DFT results

[PBE+rVV10L] LaPdGa2 (space group Cmmm), -2% uniaxial strain along [001]: average DOS within approximately ±0.2 eV of the Fermi level = 0.648 states/eV per atom
[MACE-MPA-0 (machine-learned potential)] CrVHfN3 (space group I4mm): heat of formation = -1.12 eV atom⁻¹
[DFT-LDA] monoclinic SnSi3C2Ge2 (space group Cm) (remark: doubtful: it includes the strain energy of another functional's geometry): heat of formation = 0.34 eV atom⁻¹
[GGA-PBEsol] orthorhombic Ir3Co5 (space group Fmm2), -2.4% (100) biaxial strain (remark: doubtful): magnetization M = 0.93 μ_B/atom
[GGA-PBEsol] trigonal Cd2SnSe2Te (space group P3m1), under 1.5 GPa: V/N = 24.8 Å³ per atom
[DFT-LDA] rhombohedral CuZn2GaSe4 (space group R3m): V/N = 21.8 Å³ per atom
[DFT-LDA] Ni3Bi4 (space group C2/m), +1% biaxial strain in the (001) plane: average DOS within approximately ±0.2 eV of the Fermi level = 0.526 states/eV per atom
[DFT-LDA] OsIrS4 (space group P2/m), at 1 GPa: V/N = 16.1 Å³ per atom